DFT results

| Formula | Symmetry | System | Functional | Remark | Result |
|---|---|---|---|---|---|
| tetragonal TaIrNiZn intermetallic | I-4m2, no. 119 | (100) slab, 5.8 Å film | MVS | - | density of states within about 0.2 eV of the Fermi level 0.739 states/eV per atom |
| K2PdF6 | P-3m1 | Ag substituting for Pd, 1 in 6 | DFT-PBEsol | - | net spin moment of the cell 1 μB; largest spin moment on one atom 0.420 μB |
| orthorhombic cadmium zinc telluride (Cd3ZnTe4) | Pmc2_1, no. 26 | - | SOGGA | - | calculated smallest direct gap 0.676 eV |
| tetragonal Cu9SbAs2S12 | I-42m, no. 121 | P_{As}, 1 in 4 | HSEsol | - | density of states within about 0.4 eV of the Fermi level 0.004 states/eV per atom |
| cubic PbY6GeC2 | Fm-3m, no. 225 | - | WC | - | density of states within about 0.4 eV of the Fermi level 0.430 states/eV per atom; energy of mixing from Y3GeC and Y3PbC in the Pm-3m structure 5.337 meV/atom |
| orthorhombic YIrZn intermetallic | Cmcm, no. 63 | (100) slab, 4.1 Å film | HSEsol | doubtful: it includes the strain energy of another functional's geometry | surface energy 1.50 J/m² |
| triclinic Ni2SeTe2 | P-1, no. 2 | (001) slab, 14.9 Å film | DFT (LDA) | - | work function 4.80 eV |
| TiSnSe4 | P-1 | Hf substituting for Sn, 1 in 4 | PET-OMat-S (machine-learned potential) | doubtful: it includes the strain energy of another functional's geometry | substitution energy -3.07 eV |